Within ωB97M-V/SMD//B3LYP-D4 with no outer waters, the aqueous conversion of [Cu(C5HF6O2)(H2O)4]⁺ (octahedral, doublet, ligand bound by 2 carbonyl O) to [Cu(C5HF6O2)(H2O)3]⁺ (square pyramidal, doublet, ligand bound by 2 carbonyl O) (balanced by liquid water; ligand, in any protonation state: hexafluoroacetylacetonate) (remark: not checked against measurements) is found to have a standard ΔG at 25 °C of 4.2 kJ mol⁻¹. Within PBE0-D3(BJ)/SMD//B3LYP-D4 with no outer waters, the aqueous conversion of [Sc(H2PO4)2(H2O)4]⁺ (octahedral, singlet, ligand bound by 2 phosphoryl O, protonated at phosphoryl O ×4) to [Sc(H2PO4)2(H2O)4]⁺ (pentagonal bipyramidal, singlet, ligand bound by 3 phosphoryl O, protonated at phosphoryl O ×4) (ligand, in any protonation state: phosphate) (remark: not checked against measurements) is found to have a standard ΔG at 25 °C of 12.9 kJ mol⁻¹. Within ωB97M-V/SMD//B3LYP-D4 with no outer waters, the aqueous conversion of [ReO3(H2PO4)(H2O)2] (distorted octahedral, singlet, ligand bound by 1 phosphoryl O, protonated at phosphoryl O ×2) to [ReO3(H2PO4)(H2O)] (trigonal bipyramidal, singlet, ligand bound by 1 phosphoryl O, protonated at phosphoryl O ×2) (balanced by liquid water; ligand, in any protonation state: phosphate) (remark: not checked against measurements) is found to have a standard ΔG at 25 °C of 8.2 kJ mol⁻¹. Within ωB97M-V/SMD//B3LYP-D4 with no outer waters, the aqueous conversion of [Fe(C2H7NO)(OH)(H2O)2]⁺ (distorted trigonal bipyramidal, quintet, ligand bound by 1 alcohol OH and 1 amine N, protonated at coordinated alcohol O) to [Fe(C2H7NO)(OH)(H2O)3]⁺ (trigonal bipyramidal, quintet, ligand bound by 1 amine N, protonated at alcohol O) (balanced by liquid water; ligand, in any protonation state: ethanolamine) (remark: not checked against measurements) is found to have a standard ΔG at 25 °C of 13.5 kJ mol⁻¹. the aqueous conversion of [Mg(C4H5O6)(H2O)5]⁺ (octahedral, singlet, ligand bound by 1 carboxyl O, protonated at alcohol O ×2 and carboxyl O) to [Mg(C4H5O6)(H2O)3]⁺ (octahedral, singlet, ligand bound by 1 alcohol OH and 2 carboxyl O, protonated at alcohol O, carboxyl O and coordinated alcohol O) (balanced by liquid water; ligand, in any protonation state: L-tartrate) was studied in r2SCAN-D4/SMD//B3LYP-D4 with no outer waters (remark: not checked against measurements), where its standard ΔG at 25 °C equals 5.7 kJ mol⁻¹. the aqueous conversion of [Co(C2H6NO)(H2O)4]²⁺ (octahedral, singlet, ligand bound by 1 alcohol O and 1 amine N) to [Co(C2H7NO)(OH)(H2O)3]²⁺ (octahedral, singlet, ligand bound by 1 alcohol OH and 1 amine N, protonated at coordinated alcohol O) (balanced by liquid water; ligand, in any protonation state: ethanolamine) was studied in ωB97M-V/SMD//B3LYP-D4 with 12 explicit outer waters and a learned potential's vibrations (remark: not checked against measurements; unsure by about 10 kJ/mol), where its standard ΔG at 25 °C equals 11.0 kJ mol⁻¹. Within r2SCAN-D4/SMD//B3LYP-D4 with no outer waters, the aqueous conversion of [Zn(NH2OH)3(H2O)3]²⁺ (octahedral, singlet, ligand bound by 1 O on N and 2 amine N, protonated at O on N ×2 and amine N) to [Zn(NH2OH)3(H2O)2]²⁺ (trigonal bipyramidal, singlet, ligand bound by 3 amine N, protonated at O on N ×3) (balanced by liquid water; ligand, in any protonation state: hydroxylamine) (remark: not checked against measurements) is found to have a standard ΔG at 25 °C of 14.3 kJ mol⁻¹. the aqueous conversion of [Ce(C2O4)(H2O)7]⁺ (capped square antiprismatic, doublet, ligand bound by 2 carboxyl O) to [Ce(C2O4)(H2O)6]⁺ (dodecahedral, doublet, ligand bound by 2 carboxyl O) (balanced by liquid water; ligand, in any protonation state: oxalate) was studied in PBE0-D3(BJ)/SMD//B3LYP-D4 with no outer waters (remark: not checked against measurements), where its standard ΔG at 25 °C equals -6.7 kJ mol⁻¹. the aqueous conversion of [Sn(CH2N5)(OH)(H2O)2] (distorted seesaw, singlet, ligand bound by 1 ring N) to [Sn(CH2N5)(OH)(H2O)] (trigonal pyramidal, singlet, ligand bound by 1 ring N) (balanced by liquid water; ligand, in any protonation state: 5-aminotetrazolate) was studied in PBE0-D3(BJ)/SMD//B3LYP-D4 with no outer waters (remark: not checked against measurements), where its standard ΔG at 25 °C equals -5.6 kJ mol⁻¹. Within LC-ωPBE-D3(BJ)/SMD//B3LYP-D4 with no outer waters, the aqueous conversion of [Pb(HPO4)(H2O)4] (roughly square pyramidal, singlet, ligand bound by 1 phosphoryl O, protonated at phosphoryl O) to [Pb(HPO4)(H2O)3] (pyramidal, with the ion at the apex, singlet, ligand bound by 1 phosphoryl O, protonated at phosphoryl O) (balanced by liquid water; ligand, in any protonation state: phosphate) (remark: not checked against measurements) is found to have a standard ΔG at 25 °C of -14.6 kJ mol⁻¹. the aqueous conversion of [Sn(C6H5O2)(H2O)2]⁺ (distorted seesaw, singlet, ligand bound by 1 phenolic O and 1 phenolic OH, protonated at coordinated phenolic O) to [Sn(C6H5O2)(H2O)3]⁺ (seesaw, singlet, ligand bound by 1 phenolic O, protonated at phenolic O) (balanced by liquid water; ligand, in any protonation state: catecholate) was studied in r2SCAN-D4/SMD//B3LYP-D4 with no outer waters (remark: not checked against measurements), where its standard ΔG at 25 °C equals 17.3 kJ mol⁻¹. Within ωB97M-V/SMD//B3LYP-D4 with 12 explicit outer waters and a learned potential's vibrations, the aqueous conversion of [Ce(C2H6O7P2)(H2O)7]²⁺ (tricapped trigonal prismatic, singlet, ligand bound by 2 phosphoryl O, protonated at alcohol O and phosphoryl O ×2) to [Ce(C2H6O7P2)(H2O)6]²⁺ (square antiprismatic, singlet, ligand bound by 2 phosphoryl O, protonated at alcohol O and phosphoryl O ×2) (balanced by liquid water; ligand, in any protonation state: 1-hydroxyethane-1,1-diphosphonate) (remark: not checked against measurements; unsure by about 10 kJ/mol) is found to have a standard ΔG at 25 °C of 3.0 kJ mol⁻¹.